First-principles data

Task: estimate the DFT (r2SCAN) result for a Si dangling bond (backed by three Si, a centre of the Pb family) near the interface of SiO₂ on Si₀.₇₅Ge₀.₂₅(110) pseudomorphic to Si (0.7 Å into the Si0.75Ge0.25 from interface 2, total charge 0, reaction: Si-H → H in one of that atom's back bonds) (remark: one path at one site in one model; the end is hardly a minimum; only H's modes are counted, with one too many at the saddle; the same calculation in HSE06 missed its lab check).
Answer: ZPE correction to the forward barrier (H) -0.018 eV, ZPE correction to the forward barrier (D) -0.013 eV, zero-point vibrational energy correction to the reverse activation barrier, ordinary hydrogen (¹H) 0.002 eV, zero-point shift of the backward barrier, ²H 0.001 eV, ZPE correction to the reaction energy (H) -0.020 eV and change in reaction energy due to zero-point energy, deuterated -0.014 eV

Q: What does DFT (r2SCAN) give for trivalent Ge center back-bonded to two Ge atoms and one O atom near the Ge(001)/Al₂O₃ interface (0.3 Å into the Ge from interface 2, the lower (001) face of Ge against Al2O3, total charge 0, reaction: Ge-H + H2O → Ge-OH + H2) (remark: one path at one site in one model; only H's modes are counted; not checked against measurements)?
A: The ZPE correction to the forward barrier (H) is -0.157 eV, the ZPE correction to the forward barrier (D) is -0.111 eV, the zero-point vibrational energy correction to the reverse activation barrier, ordinary hydrogen (¹H) is -0.058 eV, the zero-point shift of the backward barrier, ²H is -0.041 eV, the ZPE correction to the reaction energy (H) is -0.099 eV and the change in reaction energy due to zero-point energy, deuterated is -0.070 eV.

Q: What does DFT (r2SCAN) give for trivalent Si center back-bonded to two Si atoms and one O atom near the Si(001)/HfO₂ interface (0.6 Å into the Si from interface 2, the lower (001) face of Si against HfO2, total charge 0, reaction: Si• + HCl → Si-Cl + H) (remark: one path at one site in one model; the start was held apart, and is no minimum; the released atom ends up bonded, not free; a doubtful saddle; no saddle lies above both ends; only H's modes are counted; not checked against measurements)?
A: The ZPE correction to the forward barrier (H) is 0.000 eV, the ZPE correction to the forward barrier (D) is 0.000 eV, the zero-point vibrational energy correction to the reverse activation barrier, ordinary hydrogen (¹H) is 0.029 eV, the zero-point shift of the backward barrier, ²H is 0.021 eV, the ZPE correction to the reaction energy (H) is -0.029 eV and the change in reaction energy due to zero-point energy, deuterated is -0.021 eV.

Q: What does DFT (r2SCAN) give for an O vacancy near the interface of SiO2 on Si(001) (0.0 Å into the Si from interface 1, total charge 0, reaction: among the atoms of Si-Si + HCl, a step that breaks Si-Si and Cl-H and forms Si-H, Si-H and Si-Cl) (remark: one path at one site in one model; a more direct path may be much lower; only H's modes are counted; not checked against measurements)?
A: The ZPE correction to the forward barrier (H) is -0.081 eV, the ZPE correction to the forward barrier (D) is -0.058 eV, the zero-point vibrational energy correction to the reverse activation barrier, ordinary hydrogen (¹H) is -0.080 eV, the zero-point shift of the backward barrier, ²H is -0.057 eV, the ZPE correction to the reaction energy (H) is -0.001 eV and the change in reaction energy due to zero-point energy, deuterated is -0.001 eV.

Q: What does rev-vdW-DF2 give for the Cp loss from adsorbed molybdenocene dihydride, MoH2Cp2* → MoH2(Cp)* + (Cp)*, on H-precovered Mo(110) (4.6 H per nm²) (cell cross-section 1.75 nm^2)?
A: The ZPE correction to Ea,fwd is 0.03 eV.

Q: What does DFT (r2SCAN) give for an O vacancy near the interface of amorphous La2O3 on amorphous SiO2 (1.5 Å into the amorphous La2O3 from interface 2, total charge +1, reaction: H in the O vacancy → the vacancy + H on a nearby anion) (remark: one path at one site in one model; may include a change elsewhere in the stack; a lower spin state wasn't relaxed; only H's modes are counted; not checked against measurements)?
A: The ZPE correction to the forward barrier (H) is 0.004 eV, the ZPE correction to the forward barrier (D) is 0.003 eV, the zero-point vibrational energy correction to the reverse activation barrier, ordinary hydrogen (¹H) is -0.172 eV, the zero-point shift of the backward barrier, ²H is -0.122 eV, the ZPE correction to the reaction energy (H) is 0.176 eV and the change in reaction energy due to zero-point energy, deuterated is 0.124 eV.

Q: What does DFT (r2SCAN) give for an As DB (AsGaIn back-bonded) near Al₂O₃/In₀.₅Ga₀.₅As(001) with As termination (1.4 Å into the In0.5Ga0.5As from interface 2, the lower As-terminated (001) face of In0.5Ga0.5As against Al2O3, total charge 0, reaction: As-H + H2O → As-OH + H2) (remark: one path at one site in one model; an end point may not be fully relaxed; may include a change elsewhere in the stack; more than one step, with one saddle converged; the path dips below its start; only H's modes are counted, with one too many at the saddle; not checked against measurements)?
A: The ZPE correction to the forward barrier (H) is -0.137 eV, the ZPE correction to the forward barrier (D) is -0.097 eV, the zero-point vibrational energy correction to the reverse activation barrier, ordinary hydrogen (¹H) is -0.005 eV, the zero-point shift of the backward barrier, ²H is -0.004 eV, the ZPE correction to the reaction energy (H) is -0.132 eV and the change in reaction energy due to zero-point energy, deuterated is -0.093 eV.

Q: What does DFT (r2SCAN) give for a missing oxygen atom near the interface of o-HfO₂(100) on a-SiO₂ (1.9 Å into the amorphous SiO2 from interface 1, total charge +1, reaction: Si-H-Si → Si-Si + H on a nearby anion) (remark: one path at one site in one model; only H's modes are counted; not checked against measurements)?
A: The ZPE correction to the forward barrier (H) is -0.077 eV, the ZPE correction to the forward barrier (D) is -0.055 eV, the zero-point vibrational energy correction to the reverse activation barrier, ordinary hydrogen (¹H) is -0.147 eV, the zero-point shift of the backward barrier, ²H is -0.104 eV, the ZPE correction to the reaction energy (H) is 0.069 eV and the change in reaction energy due to zero-point energy, deuterated is 0.049 eV.

Q: What does DFT (r2SCAN) give for a near-interface Si dangling bond with three C back-bonds at SiO₂/4H-SiC(11̄00) (0.2 Å into the 4H-SiC from interface 1, total charge 0, reaction: Si• + H2O → Si-OH + H) (remark: one path at one site in one model; the products have a lower arrangement; only H's modes are counted; not checked against measurements)?
A: The ZPE correction to the forward barrier (H) is -0.232 eV, the ZPE correction to the forward barrier (D) is -0.164 eV, the zero-point vibrational energy correction to the reverse activation barrier, ordinary hydrogen (¹H) is -0.019 eV, the zero-point shift of the backward barrier, ²H is -0.013 eV, the ZPE correction to the reaction energy (H) is -0.213 eV and the change in reaction energy due to zero-point energy, deuterated is -0.151 eV.

Task: estimate the rev-vdW-DF2 result for the reaction Ru(acac)2(CO)2* → Ru(CH3C(O)CHC(CH2)O)(acac)(CO)2* + H* on Ru(10-15) (acac: acetylacetonate) (remark: the barrier may be far too high, as the path may not begin at the reactant's lowest pose).
Answer: ZPE correction to Ea,fwd -0.19 eV

Task: estimate the DFT (r2SCAN) result for O-vacancy defect near the interface between Al₂SiO₅ and GaN(0001) (0.8 Å into the amorphous Al2SiO5 from interface 1, the Ga face, (0001), of GaN against Al2SiO5, total charge 0, reaction: the O vacancy + H2 → 2 H on its cations) (remark: one path at one site in one model; the reactants have a lower arrangement; only H's modes are counted, with one too many at the saddle; not checked against measurements).
Answer: ZPE correction to the forward barrier (H) -0.069 eV, ZPE correction to the forward barrier (D) -0.049 eV, zero-point vibrational energy correction to the reverse activation barrier, ordinary hydrogen (¹H) -0.057 eV, zero-point shift of the backward barrier, ²H -0.041 eV, ZPE correction to the reaction energy (H) -0.012 eV and change in reaction energy due to zero-point energy, deuterated -0.008 eV

Q: What does DFT (r2SCAN) give for a Si dangling bond (backed by three Si) near the interface of HfSiO4 on Si(001) (0.6 Å into the Si from interface 1, the upper (001) face of Si against HfSiO4, total charge 0, reaction: Si-H → H in one of that atom's back bonds) (remark: one path at one site in one model; only H's modes are counted, with one too many at the saddle; the same calculation in HSE06 missed its lab check)?
A: The ZPE correction to the forward barrier (H) is -0.044 eV, the ZPE correction to the forward barrier (D) is -0.031 eV, the zero-point vibrational energy correction to the reverse activation barrier, ordinary hydrogen (¹H) is -0.030 eV, the zero-point shift of the backward barrier, ²H is -0.021 eV, the ZPE correction to the reaction energy (H) is -0.015 eV and the change in reaction energy due to zero-point energy, deuterated is -0.010 eV.

Q: What does DFT (r2SCAN) give for an O monovacancy close to the am-SiO₂/beta-Ga₂O₃(2̄01) heterointerface (1.7 Å into the β-Ga2O3 from interface 1, total charge +2, reaction: H in the O vacancy + H on a nearby anion → the vacancy + H2) (remark: one path at one site in one model; the reactants have a lower arrangement; only H's modes are counted; not checked against measurements)?
A: The ZPE correction to the forward barrier (H) is -0.144 eV, the ZPE correction to the forward barrier (D) is -0.102 eV, the zero-point vibrational energy correction to the reverse activation barrier, ordinary hydrogen (¹H) is -0.046 eV, the zero-point shift of the backward barrier, ²H is -0.032 eV, the ZPE correction to the reaction energy (H) is -0.098 eV and the change in reaction energy due to zero-point energy, deuterated is -0.069 eV.

Task: estimate the r2SCAN+rVV10 result for an O dangling bond (backed by one Si) near the interface of amorphous SiO2 on monolayer MoS2 (2.4 Å into the amorphous SiO2 from interface 2, total charge 0, reaction: O-H → bare O + H on a nearby anion) (remark: one path at one site in one model; only H's modes are counted; not checked against measurements).
Answer: ZPE correction to the forward barrier (H) -0.098 eV, ZPE correction to the forward barrier (D) -0.069 eV, zero-point vibrational energy correction to the reverse activation barrier, ordinary hydrogen (¹H) -0.114 eV, zero-point shift of the backward barrier, ²H -0.080 eV, ZPE correction to the reaction energy (H) 0.016 eV and change in reaction energy due to zero-point energy, deuterated 0.011 eV

Task: estimate the DFT (r2SCAN) result for near-interface O vacancy in GeO₂/Ge(001) (0.6 Å into the amorphous GeO2 from interface 1, total charge 0, reaction: among the atoms of Ge-Ge + NH3, a step that breaks N-H and forms Ge-H) (remark: one path at one site in one model; a more direct path may be much lower; an end point may not be fully relaxed; the path dips below its start; only H's modes are counted; not checked against measurements).
Answer: ZPE correction to the forward barrier (H) -0.183 eV, ZPE correction to the forward barrier (D) -0.129 eV, zero-point vibrational energy correction to the reverse activation barrier, ordinary hydrogen (¹H) -0.084 eV, zero-point shift of the backward barrier, ²H -0.060 eV, ZPE correction to the reaction energy (H) -0.098 eV and change in reaction energy due to zero-point energy, deuterated -0.069 eV

Q: What does DFT (r2SCAN) give for an O vacancy near the interface of SiO2 on the polar faces of Al0.25Ga0.75N (1.1 Å into the amorphous SiO2 from interface 2, the N face, (000-1), of Al0.25Ga0.75N against SiO2, total charge 0, reaction: Si-Si + H2 → Si-H + H-Si) (remark: one path at one site in one model; only H's modes are counted; not checked against measurements)?
A: The ZPE correction to the forward barrier (H) is 0.047 eV, the ZPE correction to the forward barrier (D) is 0.033 eV, the zero-point vibrational energy correction to the reverse activation barrier, ordinary hydrogen (¹H) is -0.116 eV, the zero-point shift of the backward barrier, ²H is -0.082 eV, the ZPE correction to the reaction energy (H) is 0.162 eV and the change in reaction energy due to zero-point energy, deuterated is 0.115 eV.